[transition-state theory on r2SCAN+rVV10 (no better than guessing on published processes)] bare Ru(0001) surface relative to amorphous SiO2 with 4.1 OH nm⁻², initial uptake of tetrakis(ethylmethylamido)hafnium after the inhibitor butanal (100 Pa; a layer with a one-molecule gap in each cell wherever it stays), at 10 Pa precursor (remark: this method missed its lab check on sticking probabilities; first steps on ideal surfaces, not a film's selectivity; one patch of a glass that a learned potential made; the slab has a lower form; this approach missed its lab check on selectivity; uptake on Ru(0001) may be too high; uptake on SiO2 may be too high): log10 of the Ru(0001)/SiO2 uptake rate ratio at 150 °C = -6.0, log10 of the Ru(0001)/SiO2 uptake rate ratio at 250 °C = -6.9, log10 of the Ru(0001)/SiO2 uptake rate ratio at 350 °C = -7.5